First-principles data

compound & theory & remark & result \\
\hline
amorphous Nb–Pb–Si–Te–O (11.2 at.% Nb, 10.5 at.% Pb, 2.4 at.% Si, 10.8 at.% Te and 65 at.% O) & r2SCAN+rVV10 & a learned potential made the glass & density 5.737 g/cm³; Young's modulus 41.0 GPa; mean coordination of the cations 5.04; mean bond length 2.134 Å; formation energy -2.00 eV/atom \\
amorphous Si–Al–Y–O (22.1 at.% Si, 7.8 at.% Al, 5.7 at.% Y and 64.4 at.% O) & r2SCAN with HSE06's shift & a learned potential made the glass & calculated Tauc gap 6.50 eV; refractive index at 633 nm 1.597 \\
amorphous GeSeS (atomic ratio Ge:Se:S = 37:26:37) & r2SCAN+rVV10 & a learned potential made the glass & density 3.642 g/cm³; Young's modulus 23.7 GPa; mean coordination 2.70; mean bond length 2.310 Å; formation energy -0.240 eV/atom \\
amorphous Nb–Ti–O (18.5 at.% Nb, 11.8 at.% Ti and 69.7 at.% O) & r2SCAN with HSE06's shift & a learned potential made the glass & calculated Tauc gap 4.13 eV; refractive index at 633 nm 2.298 \\
amorphous Si70Ta30 oxide & r2SCAN & a learned potential made the glass & formation energy -2.921 eV/atom \\
amorphous Hf92Nb8 oxide & r2SCAN+rVV10 & a learned potential made the glass & density 9.100 g/cm³; Young's modulus 149 GPa; mean coordination of the cations 6.51; mean bond length 2.103 Å; formation energy -3.65 eV/atom \\
amorphous Y–Si–O (22.2 at.% Y, 14.8 at.% Si and 63 at.% O) & r2SCAN with HSE06's shift & a learned potential made the glass & calculated Tauc gap 6.02 eV; refractive index at 633 nm 1.812 \\
amorphous Ta–Al–Zr–O (22.5 at.% Ta, 4.9 at.% Al, 3 at.% Zr and 69.6 at.% O) & r2SCAN+rVV10 & a learned potential made the glass & density 6.772 g/cm³; Young's modulus 91.0 GPa; mean coordination of the cations 5.41; mean bond length 1.946 Å; formation energy -3.10 eV/atom \\
amorphous Al–Si–La–O (17.9 at.% Al, 13.1 at.% Si, 6.4 at.% La and 62.6 at.% O) & r2SCAN with HSE06's shift & a learned potential made the glass & refractive index at 633 nm 1.674 \\
amorphous Al–Mg–Si–O (20.9 at.% Al, 15.1 at.% Mg, 5.9 at.% Si and 58.2 at.% O) & r2SCAN & a learned potential made the glass & formation energy -3.014 eV/atom \\
amorphous Hf76Ta24 oxide & r2SCAN with HSE06's shift & a learned potential made the glass & calculated Tauc gap 5.01 eV; refractive index at 633 nm 2.113 \\
Ta₄Cu glass & r2SCAN & a learned potential made the glass & density 15.19 g/cm³; mean coordination 12.6; mean bond length 2.910 Å; formation energy 0.172 eV/atom \\
amorphous Al–Sr–Hf–Nb–O (10.4 at.% Al, 10 at.% Sr, 8.5 at.% Hf, 8.1 at.% Nb and 63 at.% O) & r2SCAN+rVV10 & a learned potential made the glass & density 5.312 g/cm³; Young's modulus 91.6 GPa; mean coordination of the cations 5.76; mean bond length 2.165 Å; formation energy -3.31 eV/atom \\
amorphous Sn39Ga30In26Si5 oxide & r2SCAN with HSE06's shift & a learned potential made the glass & calculated Tauc gap 2.53 eV; refractive index at 633 nm 2.012 \\
amorphous Si–La–Mg–K–O (20.9 at.% Si, 11.2 at.% La, 3 at.% Mg, 2.2 at.% K and 62.7 at.% O) & r2SCAN & a learned potential made the glass & static dielectric constant 10.2 \\
amorphous SbTeSe (atomic ratio Sb:Te:Se = 32:55:13) & r2SCAN with HSE06's shift & a learned potential made the glass & refractive index at 1550 nm 4.754 \\
amorphous GeAsTeSe (atomic ratio Ge:As:Te:Se = 50:18:16:16) & r2SCAN+rVV10 & a learned potential made the glass & density 5.113 g/cm³; Young's modulus 38.3 GPa; mean coordination 3.19; mean bond length 2.531 Å; formation energy 0.0375 eV/atom \\
amorphous Sn77Ga14Hf9 oxide & r2SCAN with HSE06's shift & a learned potential made the glass & calculated Tauc gap 2.53 eV; refractive index at 633 nm 2.075 \\
amorphous GeSbSe (atomic ratio Ge:Sb:Se = 6:46:48) & r2SCAN & a learned potential made the glass & static dielectric constant 26.0 \\
amorphous Zr–Si–Ti–Hf–O (11 at.% Zr, 10.3 at.% Si, 6.3 at.% Ti, 5.7 at.% Hf and 66.7 at.% O) & r2SCAN+rVV10 & a learned potential made the glass & density 4.858 g/cm³; Young's modulus 111 GPa; mean coordination of the cations 5.46; mean bond length 1.971 Å; formation energy -3.37 eV/atom \\
amorphous GeSe (atomic ratio Ge:Se = 14:86) & r2SCAN with HSE06's shift & a learned potential made the glass & refractive index at 1550 nm 2.527 \\
amorphous GeSbSe (atomic ratio Ge:Sb:Se = 23:18:59) & r2SCAN with HSE06's shift & a learned potential made the glass; this method failed a lab check: Tauc gap, between like materials & calculated Tauc gap 1.25 eV \\
amorphous B51Si32C17 at 1.956 g/cm³ & r2SCAN+rVV10 & a learned potential made the glass & Young's modulus 131 GPa; mean coordination 4.37; mean bond length 1.915 Å; formation energy 0.440 eV/atom; pressure -5.8 GPa \\
amorphous Ti66Hf19Nb15 oxide & r2SCAN+rVV10 & a learned potential made the glass & density 5.193 g/cm³; Young's modulus 121 GPa; mean coordination of the cations 5.86; mean bond length 1.985 Å; formation energy -3.30 eV/atom \\
amorphous Si–Zr–O (29 at.% Si, 4.3 at.% Zr and 66.7 at.% O) & r2SCAN & a learned potential made the glass & static dielectric constant 4.67 \\
amorphous Al56Ca25B19 oxide & r2SCAN+rVV10 & a learned potential made the glass & density 2.761 g/cm³; Young's modulus 86.7 GPa; mean coordination of the cations 4.53; mean bond length 1.940 Å; formation energy -3.14 eV/atom \\
amorphous InSbSe (atomic ratio In:Sb:Se = 15:27:58) & r2SCAN & a learned potential made the glass & static dielectric constant 29.8 \\
amorphous Hf–Si–Ta–Ti–O (19.2 at.% Hf, 4.9 at.% Si, 4.6 at.% Ta, 3.9 at.% Ti and 67.4 at.% O) & r2SCAN with HSE06's shift & a learned potential made the glass & calculated Tauc gap 4.65 eV; refractive index at 633 nm 2.033 \\
amorphous Al51Ba39Mg10 oxide & r2SCAN & a learned potential made the glass & static dielectric constant 12.2 \\
amorphous Zr–Al–Nb–Ta–O (19.9 at.% Zr, 6 at.% Al, 4.3 at.% Nb, 3 at.% Ta and 66.9 at.% O) & r2SCAN & a learned potential made the glass & static dielectric constant 19.1 \\
amorphous GaGeTeSe (atomic ratio Ga:Ge:Te:Se = 13:18:55.2:13.8) & r2SCAN+D3 & a learned potential made the glass & formation energy -0.106 eV/atom \\
amorphous SiAsSbSe (atomic ratio Si:As:Sb:Se = 16:30:11:43) & r2SCAN+D3 & a learned potential made the glass & formation energy -0.145 eV/atom \\